First-principles data

We ran r2SCAN+rVV10 on NpCl4 (neptunium tetrachloride) (space group C2/m) and found that its electron band mass is 9.20 m_0. When Sr2IrSn8 (space group P4/mmm) is calculated with r²SCAN, the imaginary part of the interband dielectric function at 3 eV is 12 and the imaginary part of the interband dielectric function at 5 eV is 6.1. We ran r²SCAN on Sr2CeNpN4 (space group P2/m) and found that its magnitude of the spin contribution to the neptunium magnetic moment in the presence of SOC is 2.47 μ_B and its net μ_spin (SOC) is 2.84 μB per formula unit. We ran r2SCAN+rVV10 on CsPb2PdBr8 (space group P-1) and found that its ΔH_f is -0.97 eV per atom. When La3Ga3Al8 (space group Immm) is calculated with r²SCAN, the average net Bader charge per La atom is 1.28 e, the average net Bader charge per Ga atom is -0.88 e and the average net Bader charge per Al atom is -0.15 e. When La2Co (space group Pnma) is calculated with r²SCAN, the ħω_p is 2.81 eV, the root mean square (RMS) electron velocity on the Fermi surface is 3.04 ×10⁵ m/s, the ρ·λ is 20.4 ×10⁻¹⁶ Ω m², the min. plasma freq. is 2.70 eV, the max. plasma freq. is 2.89 eV and the ρ × λ (best axis) is 18.8 ×10⁻¹⁶ Ω m². We ran r2SCAN+rVV10 on wurtz-stannite AgCd2GaSe4 and found that its Pugh ratio (K/G) is 3.68, its longitudinal wave speed c_L is 3.69 km s⁻¹, its transverse elastic wave velocity v_t is 1.65 km s⁻¹, its mean sound speed is 1.86 km s⁻¹, its θ_Debye is 186 K and its κ_min is 0.44 W/mK. We ran r²SCAN on Ce3Pm2HoN6 (space group C2/m) and found that its total magnetic moment without the 4f contributions of Pm and Ho is 0.00 μB per formula unit. When Sr2Pt4AlSi3 (space group P-4m2) is calculated with r²SCAN, the hyperbolic bandwidth is 0.00 eV and the interband ε_2 averaged over 800–2500 nm is 41. When Hf3Zn3N (space group Fd-3m) is calculated with r²SCAN, the unscreened Drude ħω_p is 2.02 eV, the position of the lowest plasmon resonance is 16.26 eV, the opaque-surface solar absorptance α_sol is 47 %, the visible transmittance T_vis at a film thickness of 10 nm is 27 % and the interband ε_2 averaged over 800–2500 nm is 37. When CaPtGaAl2 (space group I4mm) is calculated with r²SCAN, the optical dielectric constant (real part, 633 nm) is -10 and the imaginary part of the relative permittivity at 633 nm is 22. When La2Ru2Ga3 (space group P-1) is calculated with r²SCAN, the nearest-neighbour Ru–Ga distance is 2.54 Å and the nearest-neighbour La–Ru distance is 2.81 Å. We ran r²SCAN on V2Rh (space group C2/m) and found that its theoretical band gap is 0.00 eV. We ran r2SCAN+rVV10 on BaGaBi2 (space group C2/c) and found that its PDOS(E_F) of barium 5d orbitals per eV per atom of Ba is 0.36, its PDOS(E_F) of gallium 4s orbitals per eV per atom of Ga is 0.093, its PDOS(E_F) of gallium 4p orbitals per eV per atom of Ga is 0.18, its PDOS(E_F) of bismuth 6s orbitals per eV per atom of Bi is 0.030 and its PDOS(E_F) of bismuth 6p orbitals per eV per atom of Bi is 0.48. We ran r2SCAN+U on AgNiO(AsO4) (space group P-1) and found that its single-crystal elastic constant C44 is 39.5 GPa, its single-crystal elastic constant C55 is 52.9 GPa, its single-crystal elastic constant C66 is 57.6 GPa, its single-crystal elastic constant C14 is 13.8 GPa, its single-crystal elastic constant C15 is 24.4 GPa and its single-crystal elastic constant C16 is -8.8 GPa. We ran r²SCAN on BaPtIrO6 (space group P312) and found that its mean atomic volume is 15.3 Å3/atom. When BaAu10Bi (space group Pmmm) is calculated with r²SCAN, the optical reflectivity R at 450 nm is 48 %, the optical reflectivity R at 550 nm is 56 %, the optical reflectivity R at 633 nm is 60 % and the optical reflectivity R at 650 nm is 61 %. We ran r²SCAN on Cu8Au4Ga (space group Pmm2) and found that its ratio of absorption cross-section to particle volume for a small sphere suspended in water at wavelengths of 400 to 700 nm is 23 μm²/μm³ and its ratio of absorption cross-section to particle volume for a small sphere suspended in water at wavelengths of 700 to 1350 nm is 2.1 μm²/μm³. When CePd3In2 (space group Pnma) is calculated with r²SCAN, the 5s orbital population per In atom (occupied states) is 1.1, the barycentre of the filled part of the In 5s band referenced to the Fermi energy is -6.07 eV, the 5p orbital population per In atom (occupied states) is 2.0 and the barycentre of the filled part of the In 5p band referenced to the Fermi energy is -2.95 eV. We ran r2SCAN+U on BaLaCuRuO6 (space group I-4) and found that its net spin moment is 0.00 μ_B/atom. When Tl2IrI2Br4 (space group C2/m) is calculated with r2SCAN+rVV10, the net spin moment is 0.00 μ_B/atom. We ran r²SCAN on hexagonal niobium disilicide and found that its average Bader volume per Nb atom is 13.7 Å³ and its average Bader volume per Si atom is 15.0 Å³. When Cu3PO4 (copper(I) phosphate) (space group I-42m) is calculated with r²SCAN, the average Bader volume per Cu atom is 12.8 Å³, the average Bader volume per P atom is 2.8 Å³ and the average Bader volume per O atom is 12.0 Å³. We ran r²SCAN on Ag5Sb (space group Amm2) and found that its DOS at the Fermi level (SOC included) is 0.28 per eV per atom.